Task: estimate the r2SCAN+rVV10 result for I4/mcm Cr5B3(112) on Fd-3m LiGa(111).
Answer: W_sep 2.74 J m⁻², shortest nearest-neighbor distance across the interface 2.21 angstrom and work function of Cr5B3 minus that of LiGa 0.796 eV

Q: What does r2SCAN+rVV10 give for a SnO2 (100)/GaAs (110) stack?
A: The W_sep is 1.00 J m⁻², the shortest nearest-neighbor distance across the interface is 1.86 angstrom and the dipole potential step across the interface is 0.780 eV.